Calculated properties

ordered Si0.5Ge0.125Sn0.375 (No. 38) was studied in HSE06, where its volume equals 25.5 Å³/atom.
Ba3HfTiSnO9 (No. 156) was studied in PBEsol, where its highest zone-centre vibration of the computed cell equals 783.6 cm⁻¹ and its energy of mixing from Ba3HfSn2O9 and Ba3HfTi2O9 in the P-3m1 structure equals -1.675 meV/atom.
Within CHGNet 0.3.0 (machine-learned potential), CoAsS (No. 31) (remark: without LO-TO splitting) is found to have a highest zone-center phonon of 254 cm-1.
NaK2F3 (No. 139) was studied in HSE06+BSE, where its binding energy of the lowest direct exciton equals 1.891 eV, its energy of the lowest bright exciton equals 6.136 eV and its refractive index at 589 nm with excitons equals 1.462.
AlGa2NAs2 (No. 44) (under uniaxial strain of +2.25% in the [100] direction) was studied in LDA (remark: without LO-TO splitting), where its highest zone-center phonon equals 449 cm-1.
In2Ti2O7 (C2/m) was studied in N12, where its mean electronic relative permittivity equals 4.455 and its long-wavelength refractive index (mean over directions) equals 2.111.
Within LAK, GaAlNP (No. 156) (at a pressure of 4.5 GPa) is found to have a calculated band gap of 0.00 eV.
LaHfNi2 (No. 38) was studied in MACE-MPA-0 (machine-learned potential) (remark: without LO-TO splitting), where its highest zone-center phonon equals 166 cm-1.
Within HSE06, Ti3Pt4 (No. 139) (under uniaxial strain of -0.8% in the [100] direction) (remark: without LO-TO splitting) is found to have a highest zone-center phonon of 289 cm-1.
Within PET-OMat-S+D3(BJ) (machine-learned potential), Ag2MnZrSe4 (No. 42) is found to have a volume of 26.2 Å³/atom.
ordered SnS1.5Se0.5 (No. 46) ((001) plane strained biaxially by -3%) was studied in HSE06, where its calculated smallest direct gap equals 1.317 eV.
Within LDA, Ti2NbWN2 (No. 99) is found to have a volume of 11.9 Å³/atom.
Within PET-OMat-S (machine-learned potential), InMnGaF6 (No. 149) ((0001) plane strained biaxially by -1.5%) is found to have an energy relative to the unstrained cell of 2.079 meV/atom and a mean in-plane stress, positive in tension of -1.275 GPa.
Sn5PbSi4Ge2 (No. 1) was studied in PBEsol, where its formation energy equals 0.14 eV/atom.
SrAuPtSi2 (No. 119) was studied in TM, where its formation energy equals -0.65 eV/atom.
Within PBEsol, PbGe2Si5 (No. 156) is found to have a formation energy of 0.17 eV/atom.
CuAgHgSnSe2Te2 (No. 5) ((010) plane strained biaxially by -0.8%) was studied in PET-OMat-S (machine-learned potential), where its energy relative to the unstrained cell equals 0.462 meV/atom and its mean in-plane stress, positive in tension equals -0.318 GPa.
Within r2SCAN, ZnSiO3 (No. 155) (remark: doubtful) is found to have a hole mass (harmonic mean over directions) of 1.296 m_e.
Within SCAN, Al3PAs2 (No. 156) ((0001) plane strained biaxially by +2.4%) is found to have a calculated smallest direct gap of 2.254 eV.
AlB2-type NbB2 (No. 191) (+3.6% [11-20]/[0001] shear strain) was studied in LDA (remark: without LO-TO splitting), where its highest zone-center phonon equals 838 cm-1.
HfTa2Nb3N6 (No. 187) was studied in OFR2, where its calculated band gap equals 0.00 eV.
ordered Sr0.75Ca0.25Se2 (No. 3) was studied in SCAN (remark: doubtful: it includes the strain energy of another functional's geometry), where its formation energy equals -1.51 eV/atom.
Within PBEsol+D3(BJ)-ATM+SOC, Fr2TlInBr6 (Fm-3m) is found to have an elastic constant C44 of 3.71 GPa, a Poisson's ratio (Hill average) of 0.345, a longitudinal speed of sound in a polycrystal of 2.399 km/s, a transverse speed of sound in a polycrystal of 1.167 km/s and an elastic Debye temperature of 118.0 K.
ordered Ba0.5Ca0.5AgAs (No. 164) ((11-20) plane strained biaxially by +2%) was studied in optB88-vdW (remark: doubtful: differences from other cells or methods may come from unequal k-meshes, smearings or other settings), where its lowest optical phonon at the zone centre (negative if imaginary) equals 28.98 cm⁻¹.
Within SevenNet-l3i5 (machine-learned potential), Ba2SrRuS6 (No. 87) is found to have a volume of 25.2 Å³/atom.
MgCuTe2 (No. 38) (in the unit cell of MgAgTe2) was studied in LDA, where its density of states within about 0.2 eV of the Fermi level equals 0.474 states/eV per atom and its mean Fermi velocity equals 4.659 10⁵ m/s.
NiRu3Cu8 (No. 164) was studied in WC, where its density of states within about 0.4 eV of the Fermi level equals 0.746 states/eV per atom.
GaAl4As4P (I-4m2) was studied in PBEsol, where its static dielectric constant equals 12.0.
Cr3Si-type Ti3Pt ((111) plane strained biaxially by -2%) was studied in MS2, where its density of states within about 0.2 eV of the Fermi level equals 1.155 states/eV per atom.
In2Al2PAs3 (P-4m2) (+1% biaxial strain in the (110) plane) was studied in HSE06, where its lowest optical phonon at the zone centre (negative if imaginary) equals 60.84 cm⁻¹.
Within PBEsol, BaMg2SbBi (No. 156) is found to have a volume of 32.5 Å³/atom.
Cs4Ca2Te3S (Cm) was studied in SCAN, where its calculated smallest direct gap equals 2.917 eV.